First-principles data

In2YAl2N5 (indium yttrium aluminum nitride) (space group I-4m2)
functional: PET-OMAD-S (machine-learned potential)
remark: without LO-TO splitting
maximum zone-center phonon frequency (no LO-TO splitting): 687 cm-1

Sc2Pt2Al (space group Immm)
functional: r2SCAN
θD from elastic constants: 290.6 K

Zr6InSi (zirconium indium silicide) (space group P-6m2)
functional: SCAN
remark: doubtful: it includes the strain energy of another functional's geometry
formation enthalpy: -0.3 eV per atom

Ag2CdS2 (silver cadmium sulfide) (space group P2_1/c)
functional: PET-OMAD-S (machine-learned potential)
formation enthalpy: -0.2 eV per atom

SbPOCl8 (space group Pnma), pressurized to 1 GPa
functional: HSE06+D3(BJ)
remark: without LO-TO splitting
maximum zone-center phonon frequency (no LO-TO splitting): 1174 cm-1

CdZn4S2Se3 (space group I-4m2)
functional: PBEsol
a: 3.955 Å
length of lattice vector c: 28.28 Å
crystal density: 5.066 g/cm^3
average nearest-neighbor distance: 2.401 Å

ZrNbC (zirconium niobium carbide) (space group P-3m1)
functional: r2SCAN-L
cell volume per atom: 16 A^3/atom

MnNiZn6 (space group I4/mmm), at 12 GPa
functional: r2SCAN
density of states N(E) averaged over approximately EF ± 0.4 eV: 0.311 states/eV per atom
max. atomic spin moment ms: 3.109 μB

La2Ir3GeSi4 (space group P-4m2), pressurized to 1.5 GPa
functional: PBEsol
cell volume per atom: 18 A^3/atom

hexagonal close-packed metallic lithium
functional: r2SCAN
density of states N(E) averaged over approximately EF ± 0.2 eV: 0.460 states/eV per atom
mean Fermi velocity ⟨vF⟩: 8.290 10⁵ m/s

Mg4IrPtAl2 (space group P-6m2), -2% biaxial strain in the (0001) plane
functional: r2SCAN+rVV10
remark: doubtful
density of states N(E) averaged over approximately EF ± 0.2 eV: 0.347 states/eV per atom

C18H16Se2 (space group P21/c)
functional: r2SCAN+D3(BJ)
computed VBM–CBM gap: 2.7 eV